Pt segregated at the Σ5 (310)[001] symmetric tilt grain boundary in bcc Mo, area per solute atom of 0.78 nm² / r2SCAN (remark: not checked against measurements) / energy change on moving the solute from a substitutional site in bulk Mo to its most stable site on either fracture surface: -1.76 eV